HfCuSi$_2$ [P4/nmm] / PBEsol / K$_0$: 146 GPa
YBO$_3$ [Cmcm] / r2SCAN / formation enthalpy: -3.37 eV per atom